| Formula | Symmetry | System | Method | Remark | Enthalpy of formation [eV atom⁻¹] |
|---|---|---|---|---|---|
| Hf6CoSe2 | P-62m | - | r2SCAN+rVV10 | - | -0.7 |
| In2Al2PSb3 | R3m | - | r2SCAN meta-GGA | - | -0.3 |
| WMo2Ni | R-3m | - | r2SCAN+rVV10 | - | 0.4 |
| Al$_2$O$_6$PbZr | R3, no. 146 | ordered, space group R3, 23% unlike pairs | r2SCAN meta-GGA | - | -2.8 |
| LaAsO3 | R3m | - | r2SCAN+D3(BJ) | doubtful: it relaxed to a cell whose proportions differ from the given one's by over 8% | -2.5 |
| AgBi$_2$F$_8$ | C2/m, no. 12 | - | r2SCAN meta-GGA | - | -2.2 |
| AlW$_5$ | C2/m, no. 12 | - | HSE06 hybrid DFT | - | 0.0 |
| Ba$_2$F$_2$Fe$_2$OSe$_2$ | I4/mmm, no. 139 | - | OFR2 | doubtful: it includes the strain energy of another functional's geometry | -2.1 |
| AlCW$_2$ | P6$_3$/mmc, no. 194 | - | r2SCAN meta-GGA | - | 0.0 |
| Ir5Si3 | Cmmm | - | optB88-vdW | doubtful: it includes the strain energy of another functional's geometry | -0.3 |
| BaMgInGa2 | F222 | - | optB88-vdW | doubtful: it includes the strain energy of another functional's geometry | -0.5 |
| Ti2GeN | P63/mmc | - | DFT (PBEsol) | - | -1.4 |
| CN$_3$Ti$_2$Zr$_2$ | R-3m, no. 166 | - | PET-MAD-S 1.6 (machine-learned potential) | - | -1.7 |
| CdPb$_3$S$_4$ | R-3m, no. 166 | - | DFT (PBEsol) | - | -0.6 |
| Bi$_4$Cu$_3$Mg$_3$ | P-43m, no. 215 | - | r2SCAN+D3(BJ) | doubtful: it includes the strain energy of another functional's geometry | 0.2 |
| CrPt$_2$ | I4/mmm, no. 139 | - | SevenNet-0 (machine-learned potential) | - | -0.3 |
| Co$_2$GeIrSi$_2$ | Amm2, no. 38 | - | r2SCAN meta-GGA | doubtful | -0.1 |
| AgZnNbO4 | C2 | C2 order | DFT (PBEsol) | - | -1.7 |
| BaGa$_2$PtZn | I-4m2, no. 119 | - | r2SCAN meta-GGA | - | -0.6 |
| Au$_2$Fe$_4$Pt | Cmmm, no. 65 | - | r2SCAN meta-GGA | doubtful: it includes the strain energy of another functional's geometry | 0.0 |
| CaF$_6$Te | C2/m, no. 12 | - | r2SCAN meta-GGA | - | -2.9 |
| CeGeNi | P6$_3$/mmc, no. 194 | - | r2SCAN meta-GGA | - | -0.8 |
| CoNbSi | P-62m, no. 189 | - | DFT (PBEsol) | - | -0.6 |
| CoIr$_5$Ni$_2$ | I4/mmm, no. 139 | - | MS2 | doubtful: it includes the strain energy of another functional's geometry | 0.1 |